Computed values

We ran DFT (r2SCAN) on orthorhombic ordered AlAs₀.₈Sb₀.₂ (#44) and found that its V/N is 24.1 Å^3/atom.
We ran rev-vdW-DF2 on Hf2SnS4Te2 (P3m1) (-2.4% biaxial strain in the (0001) plane, other dimensions held) and found that its density of states within about 0.2 eV of the Fermi energy is 0.380 states/eV per atom, its strain energy Es is 11.38 meV/atom and its ⟨σ∥⟩ (tension positive) is -2.622 GPa.